Simulation summary

We ran HSE06 ΔSCF on r2SCAN geometries on a Zn atom (neighbours O at 1.98, 2.00 and 2.00 Å; H at 1.66 Å; nearest metal Zn at 2.66 Å; 1.66 Å from the defect) at an O vacancy holding two H (charge +2; as one H on metal and a hydroxyl; the missing O was bonded to 1 Ga and 3 Zn; nearest metals Zn at 1.8 Å, Zn at 1.9 Å, Zn at 2.7 Å, Ga at 3.1 Å and In at 3.4 Å) in amorphous InGaZnO4 (remark: not checked against measurements; a learned potential made the glass; without the cell's charged background, about 0.2 eV higher per unit of positive charge) and found that its Zn 2p chemical shift in binding energy, referenced to the average of all Zn sites in the defect-free film is 0.45 eV.